- diamond cubic Si (space group Fd-3m), carbon-vacancy complex, charge +1, spin 1/2, about C3v symmetry, nucleus: Si with 3 Si at 2.34 to 2.37 Å, 4.34 Å from the atom with the most spin, mean of 3 alike: DFT-HSE06 (remark: sensitive to the k-mesh; rough, as it's sensitive to the k-mesh; the isotropic part lacks core polarization) ²⁹Si principal hyperfine coupling constant (smallest in magnitude) -2.64 MHz, ²⁹Si A-tensor principal component of second-largest magnitude -3.03 MHz, ²⁹Si principal hyperfine coupling constant of largest magnitude -6.56 MHz
- beta-Si3N4, nitrogen-on-silicon antisite defect, charge 0, spin 1/2, about C1 symmetry, nucleus: Si with 4 N at 1.71 to 1.85 Å, 2.99 Å from the atom with the most spin: DFT-HSE06 (remark: the isotropic part lacks core polarization) ²⁹Si principal hyperfine coupling constant (smallest in magnitude) -11.3 MHz, ²⁹Si A-tensor principal component of second-largest magnitude -11.5 MHz, ²⁹Si principal hyperfine coupling constant of largest magnitude -16.7 MHz
- 4H-SiC (space group P63mc), Mg on Si's site next to a vacancy of C, 4H polytype, charge -1, spin 1/2, on the hexagonal site of C and the quasi-cubic site of Si, about Cs symmetry, nucleus: Si with 3 C at 1.88 Å, with the most spin: DFT-HSE06 (remark: the isotropic part lacks core polarization) ²⁹Si principal hyperfine coupling constant (smallest in magnitude) -297 MHz, ²⁹Si A-tensor principal component of second-largest magnitude -298 MHz, ²⁹Si principal hyperfine coupling constant of largest magnitude -449 MHz